Within DFT (LDA), a neutral missing aluminum atom (site 1 of 3) in monoclinic Al₃Ga₄As₇ (space group Cm) (simulation box of 28 atoms) is found to have a mean outward shift of the defect site's first shell of neighbours of -0.296 Å and a largest shift of a host atom of 0.389 Å.
Within DFT-PBEsol, orthorhombic Ru₃Pd (space group Imm2) is found to have a density of states within about 0.4 eV of the Fermi level of 1.091 states/eV per atom, a Drude plasma energy (mean over directions) of 5.902 eV, a resistivity times mean free path, ρλ (mean over directions) of 6.492 10⁻¹⁶ Ω m² and an energy of mixing from Ru and Pd in the P63/mmc structure of 159.8 meV/atom.
Within DFT-PBEsol, a neutral N vacancy in HfZrN2 (space group P-6m2) (36-atom cell) is found to have a mean outward shift of the defect site's first shell of neighbours of 0.037 Å and a largest shift of a host atom of 0.080 Å.
orthorhombic AlGa₄PAs₄ (space group Imm2) was studied in MACE-MPA-0 (machine-learned potential), where its elastic Debye temperature equals 331.5 K.
the cubic CuTe(110) surface (space group Fm3̄m) (3.8 Å thick film) was studied in DFT (r2SCAN), where its density of states within about 0.2 eV of the Fermi level equals 1.058 states/eV per atom.
FeAl2F9 (space group P-3m1) was studied in DFT-PBE, where its elastic constant C13 equals 89.46 GPa, its elastic constant C33 equals 168.0 GPa, its elastic constant C44 equals 93.37 GPa and its largest spin moment on one atom equals 4.186 μB.
Within DFT-PBE, rhombohedral NbTaNa₂O₆ (space group R3̄) is found to have a volume of 12.2 Å³/atom.
Within PET-OMat-S (machine-learned potential), trigonal MoWTaP₃ (space group P3m1) is found to have a lowest optical phonon at the zone centre (negative if imaginary) of 120.5 cm⁻¹.
Within DFT-PBE, orthorhombic Al₂GaRu₂Pt (space group Cmmm) is found to have a lattice constant a of 4.242 Å, a lattice constant b of 12.69 Å, a lattice constant c of 3.107 Å, a density of 10.35 g/cm³, a mean distance to the nearest neighbour of 2.590 Å and a shortest distance between two atoms of 2.575 Å.
Within DFT-PBEsol, PdPtSe4 (space group P21/c) is found to have a volume of 19.3 Å³/atom.
The (11-20) surface of TaNbC2 (space group P-6m2) (7.6 Å film) was studied in DFT-PBE, where its surface energy equals 2.41 J/m2.
Within SevenNet-l3i5+D3(BJ) (machine-learned potential), rhombohedral InAlO₃ (space group R3c) is found to have a formation energy of -2.33 eV/atom.